Calculated properties

formula & symmetry & case & theory & remark & result \\
\hline
α-phase Al₂O₃(0001) surface after hydroxylation, with an areal density of bridging OH of 15.3 nm⁻² & - & reaction O-AlEt2* + H2O → O-AlEt(OH)* + C2H6 (co-reactant's ligand exchange; following O-H* + AlEt3 → O-AlEt2* + C2H6; the grafted Al is bonded to one O and one OH of the surface), cell cross-section 1.37 nm² parallel to the surface & rev-vdW-DF2//r2SCAN+rVV10 & r2SCAN+rVV10 missed its lab check on barriers & activation barrier (from the adsorbed state) 0.72 eV; transition-state energy (relative to the separated reactants) 0.07 eV; reverse barrier (from the adsorbed products) 2.05 eV \\
InP & F-43m & in biaxial tension in (111), equal strains in the plane, free along its normal & r²SCAN & - & volume change (at 0.8% biaxial strain) 1.1 %; volume change (at 2% biaxial strain) 2.8 %; volume change (at 4% biaxial strain) 5.8 %; volume change (at 6% biaxial strain) 8.8 %; volume change (at 8% biaxial strain) 12.0 %; volume change (at 10% biaxial strain) 15.2 % \\
amorphous ternary oxide containing indium and zinc in a mole ratio of 1 to 5 & - & Zn atom (with a share of the trapped electrons; neighbours O at 1.95, 1.97 and 1.99 Å; nearest metal Zn at 2.63 Å; 2.49 Å from the defect) at interstitial H (charge -1; as a hydroxyl; nearest metals Zn at 2.4 Å, Zn at 2.5 Å, Zn at 2.5 Å, Zn at 2.6 Å and Zn at 2.7 Å) & r²SCAN & not checked against measurements; a learned potential made the glass; metals trap two of the electrons, and in HSE06 such forms are almost never as stable as charge +1; includes a lasting rearrangement of the glass; without the cell's charged background, about 0.2 eV higher per unit of positive charge; with the core hole its sign may differ & initial-state Zn 1s binding-energy shift (relative to its element's mean in the defect-free film) 0.88 eV; initial-state Zn 1s binding-energy shift (relative to the same atom without the defect) 1.19 eV \\
B3 AlAs & - & B substituting for As (B_As) & DD-RSH-CAM & - & distance from the B atom to its nearest neighbour, Al (charge 0) 2.13 Å; displacement of the B atom from the lattice site (charge 0) 0.16 Å; distance from the B atom to its nearest neighbour, Al (charge -2) 2.08 Å; displacement of the B atom from the lattice site (charge -2) 0.03 Å \\
the aqueous cleavage of the Si-O bond of SiF3-OGe(OH)3 (a cluster model of SiGe's oxide) by F⁻ & - & 3 further explicit waters, etchant at 1 mol/L, associative path & PBE0-D3(BJ)/SMD//B3LYP-D4 & this method missed its lab check & Gibbs energy of the fourth transition state relative to the separated reactants (Si-O breaks, 25 °C) -3.9 kJ/mol; Gibbs energy of the product complex relative to the separated reactants (25 °C) -27.9 kJ/mol \\
OH-terminated a-InGaZnO₄ with 1.7 HCl/nm² adsorbed (rearranged structure) & - & removal of one surface atom as H2O(g), simulation cell with a 1.16 nm² cross-section parallel to the surface & HSE06//r2SCAN+rVV10 & not checked against measurements; a rebuilt layer, which a real surface needn't reach; an upper bound; one patch of a glass that a learned potential made & removal energy (at the easiest site found, with any ligands taken from the surface) 0.68 eV \\
periodic (111) heterostructure of alternating SrTiO₃ and LaScO₃ perovskite layers & - & 1 and 1 cation planes in turn, stress-free, space group Pc, pseudocubic axes a ≤ b ≤ c & LDA & the same calculation in PBEsol on the r2SCAN+rVV10 structure missed its lab check & optical permittivity along a 5.44; optical permittivity along b 5.49; optical permittivity along c 5.49 \\
amorphous SiO₂ with 4.1×10¹⁴ OH/cm² & - & reaction O-H* + CoCp2 → O-Co(C5H5)* + CpH (CoCp2 = bis(cyclopentadienyl)cobalt) at a full inhibitor layer of (dimethylamino)trimethylsilane (bound by SiMe3(NMe2) + H* → SiC3H9* + C2H7N; 2.8 per nm²), cell footprint 1.45 nm² & r2SCAN+rVV10 & not checked against measurements; a higher saddle may lie on the way; from a constrained structure, not a true saddle; one patch of a glass that a learned potential made; the slab has a lower form & transition-state energy (relative to the separated reactants) 2.42 eV; activation barrier (from the adsorbed state) 2.94 eV; shift of the transition-state energy by the inhibitor (inhibited less uninhibited surface, each at its best site) 2.40 eV \\
aqueous conversion of [Ti(OH)4(H2O)2] (distorted octahedral, singlet) to [Ti(OH)4] (tetrahedral, singlet) & - & reaction balanced with liquid water & PBE0-D3(BJ)/SMD//B3LYP-D4 with no outer waters & not checked against measurements & standard Gibbs energy change at 25 °C -31.7 kJ/mol \\
gas-phase reaction Ta(SiH3)F4 → Ta(SiH3)F3 + F & - & - & a collision-limit estimate on PBE0-D3(BJ) & not checked against measurements & log10 of an upper bound on the high-pressure rate constant in s⁻¹ (200 °C) -44.1; log10 of an upper bound on the high-pressure rate constant in s⁻¹ (300 °C) -33.2; log10 of an upper bound on the high-pressure rate constant in s⁻¹ (400 °C) -25.6 \\
Co at the coincidence interface of Ru(0001) with Ti-terminated TiN(111) & - & one solute atom per 1.01 nm², matched at 16:13 surface cells, rotated by 13.9°, TiN strained by 0.3% and 0.3% & RPBE & not checked against measurements; an idealized interface, with no sites tried inside the TiN & segregation energy from a substitutional site in bulk Ru (negative if bound) (most stable site) -0.38 eV \\
the reaction MoCp(CO)2(NO)* → MoCp(CO)2* + NO* on Mo(110) precovered with 11.4 H per nm² & - & 1.75 nm² cell & r2SCAN+rVV10//rev-vdW-DF2 & the same calculation in rev-vdW-DF2 missed its lab check on clean surfaces' barriers; only an estimate, as no saddle converged & energy of the transition state relative to the gas-phase reactant -5.33 eV; energy of the transition state less that on the clean surface, both relative to the gas 0.93 eV \\
bare (0001) face of ruthenium & - & reaction Ru(tmm)(CO)3 → C7H5O3Ru* + H* (by C-H scission; Ru(tmm)(CO)3 = tricarbonyl(trimethylenemethane)ruthenium) at a full inhibitor layer of butanal (bound by butanal → C4H7O* + ½ H2; 3.8 per nm²), less one molecule per cell,, cell footprint 1.57 nm² & rev-vdW-DF2//r2SCAN+rVV10 & not checked against measurements; the inhibitors move aside, over an unknown barrier & reaction energy (from the separated reactants to the adsorbed products) -0.67 eV \\
wurtzite GaN with Lu on 33.3% of the cation sites & - & (0001) film at 0% biaxial strain, one quasi-random Ga32Lu16N48 cell & PBEsol & not checked against measurements & electromechanical coupling kt² 10.2 % \\
aqueous conversion of [Cu(CH3S)(H2O)2] (distorted T-shaped, singlet, ligand bound by 1 thiol S) to [Cu(CH3S)(H2O)] (linear, singlet, ligand bound by 1 thiol S) & - & balanced by liquid water; ligand, in any protonation state: methanethiolate & PBE0-D3(BJ)/SMD//B3LYP-D4 with no outer waters & not checked against measurements & standard Gibbs energy change at 25 °C -8.6 kJ/mol \\
the aqueous cleavage of the Hf-O bond of Hf(OH)3-OHf(OH)3 (a cluster model of HfO2) by NH3 & - & 3 further explicit waters, etchant at 1 mol/L, a path on which the metal first binds the new group & ωB97M-V/SMD//B3LYP-D4 & this method missed its lab check; includes the metal's uptake of water; the metal may hold too few waters; forms with a further bridge, which can be much lower, were left out & electronic energy of the reactant complex relative to the separated reactants -167.1 kJ/mol; electronic energy of the first transition state relative to the separated reactants (Hf-N forms) -137.2 kJ/mol; electronic energy of the intermediate relative to the separated reactants (with the bond whole and a new group other than water on the metal) -193.4 kJ/mol; electronic energy of the second transition state relative to the separated reactants (Hf-O breaks) -130.7 kJ/mol; electronic energy of the product complex relative to the separated reactants -137.6 kJ/mol \\
As–Xe pair (neutral atoms, isolated) & - & lowest-energy state found, zero impact parameter, as a function of c.m. collision energy & scalar-relativistic Hartree-Fock & not checked against measurements & distance of closest approach (at 1000 eV) 0.675 Å; distance of closest approach (at 3000 eV) 0.4743 Å \\
dissociative electron ionisation of isolated GaH₂(PH₃) (products: GaH₂, PH₃⁺, 2 e⁻) & - & - & r2SCAN-D4//ωB97X-D3(BJ) & not checked against measurements & thermochemical threshold energy at 0 K 10.27 eV \\
bare (101̄0) surface of AlN & - & etch step CH3Cl(g) → CH3 (on 1 Al and 1 N) + Cl (on 1 Al) (CH3Cl breaking its C-Cl bond), computational cell spanning 0.93 nm² in the surface plane & r2SCAN+rVV10 & - & zero-point correction to the activation barrier (from the adsorbed state) -0.04 eV; zero-point correction to the transition-state energy (relative to the separated reactants) -0.01 eV; zero-point correction to the adsorption energy before reaction 0.03 eV; zero-point correction to the reaction energy (from the separated reactants to the product) 0.03 eV \\
AlN with dual cation substitution by Zn (4.17%) and Hf (4.17%) in the layered-hexagonal (h-BN-type) phase, layers held planar & - & unstressed, disorder represented by a single Al₄₄Zn₂Hf₂N₄₈ quasirandom cell & HSE06 on r2SCAN+rVV10 geometries & not checked against measurements & energy relative to the wurtzite phase 201.3 meV per formula unit \\
substrate-free ZrO₂ film 2 cation layers thick, cut parallel to the (111) plane of the monoclinic P21/c crystal & - & pristine surface & r2SCAN+rVV10 & not checked against measurements & mean bond length of O bound to 2 cations (at the surface) 2.01 Å; mean Bader charge of O bound to 2 cations (at the surface) -1.27 e; mean bond length of O bound to 3 cations (at the surface) 2.15 Å; mean Bader charge of O bound to 3 cations (at the surface) -1.33 e; mean bond length of O bound to 4 cations (at the surface) 2.21 Å; mean Bader charge of O bound to 4 cations (at the surface) -1.34 e \\
3C-SiC & F-43m & Al on Si's site, in the growth that favours it most, with chemical potentials relative to the elements of -0.38 eV for Al and -0.59 eV for Si & r2SCAN with HSE06 band edges & not checked against measurements & formation energy with Fermi level at valence band top (charge -1) 2.24 eV; formation energy with Fermi level in mid gap 1.13 eV \\
wurtzite Al₀.₆₇Sc₀.₃₃N with substitutional Be on 6.25% of cations, charge-compensated by N vacancies on 2.08% of the N sublattice & - & unstressed, disorder represented by a single Al₂₉Sc₁₆Be₃N₄₇ quasirandom cell & PBEsol & - & static permittivity perpendicular to c (at fixed strain) 10.54; static permittivity along c (at fixed strain) 14.51 \\
amorphous ternary oxide containing gallium and zinc in a mole ratio of 1 to 5 & - & O atom (neighbours Zn at 1.94 Å (which has 3 O), Zn at 1.96 Å (4 O), Zn at 1.97 Å (4 O), Zn at 2.06 Å (4 O); 3.21 Å from the defect) at an O vacancy (charge +1; the missing O was bonded to 4 Zn; nearest metals Zn at 1.8 Å, Zn at 2.0 Å, Zn at 2.2 Å, Zn at 2.7 Å and Zn at 3.6 Å) & r²SCAN & not checked against measurements; a learned potential made the glass; this form is never the stable one in HSE06 & isotropic ¹⁷O hyperfine coupling -36.1 MHz; principal ¹⁷O hyperfine value (smallest in size) -27.1 MHz; principal ¹⁷O hyperfine value (middle in size) -27.3 MHz; principal ¹⁷O hyperfine value (largest in size) -54.0 MHz \\
second transition state in the aqueous cleavage of the Si-O bond of Si(OH)F2-OSiH3 (a cluster model of SiO2) by HF with HCl & - & 3 further explicit waters, etchant at 1 mol/L, its parts already together, associative path; at this point: Si-O breaks and H transfer & B3LYP-D4/C-PCM & - & Si-O distance (bond to the leaving group) 2.690 Å; magnitude of the imaginary frequency 64 cm-1 \\
monoclinic HfO₂(1̄11) ALD starting surface with 2.3 terminal hydroxyls and 2.3 bridging hydroxyls (OH) per nm² & - & reaction OH* + CF3COOH → O2CCF3* + H2O (surface group's replacement), cell cross-section 1.31 nm² parallel to the surface & r2SCAN+rVV10 & the saddle covers only a later part of the step; the saddle may be that of another motion & zero-point correction to the activation barrier (from the start of the path) -0.02 eV; zero-point correction to the transition-state energy (relative to the separated reactants) 0.00 eV \\
O⁻ + OsO⁺ ion-pair channel of gas-phase OsO₂ under electron impact & - & - & PBE0-D3(BJ)//ωB97X-D3(BJ) & not checked against measurements; a ground state's spin is unsure & thermochemical threshold energy at 0 K 13.75 eV \\
bare TiN(100) surface & - & reaction MoO2Cl2 → MoO2Cl2* (between the inhibitors) at a full inhibitor layer of benzotriazole (bound by benzotriazole → C6H4N3* + ½ H2; 5.0 per nm²), less one molecule per cell,, cell footprint 1.78 nm² & rev-vdW-DF2//r2SCAN+rVV10 & not checked against measurements; the top may be a constrained point on the way into the layer & transition-state energy (relative to the separated reactants) 0.85 eV \\
dissociative ionization of gaseous ReO₃H into ReO₂H + O⁺ + 2 e⁻ by electron impact & - & - & r2SCAN-D4//ωB97X-D3(BJ) & not checked against measurements; a ground state's spin is unsure & thermochemical threshold energy at 0 K 20.67 eV \\
bare C54-TiSi2(001) & - & etch step HF(g) → F (on 1 Ti) + H (on 1 Si) (HF breaking its H-F bond), 1.57 nm² cell & r2SCAN+rVV10 & not checked against measurements; the surface is metastable, as it has a lower form & adsorption energy before reaction (negative if bound) -0.73 eV; reaction energy (from the separated reactants to the product) -2.19 eV \\
B4 ZnO & - & Cu substituting for Zn (Cu_Zn), charge +1, spin 1, about C1 symmetry, nucleus: Zn with 4 O at 1.95 to 2.04 Å, 3.27 Å from the atom with the most spin & DD-PBE0 on HSE06 geometries & the isotropic part lacks core polarization & isotropic ⁶⁷Zn hyperfine coupling a -3.86 MHz; axial ⁶⁷Zn hyperfine coupling b (A∥ = a + 2b) -0.51 MHz \\
gaseous SbMe2(iPr) & - & name: isopropyldimethylantimony & binary-encounter-Bethe (BEB) theory on Hartree-Fock orbitals with an ωB97M-V threshold & not checked against measurements & peak total electron-impact ionization cross section 18.8 Å²; electron energy at the peak of the ionization cross section 68 eV \\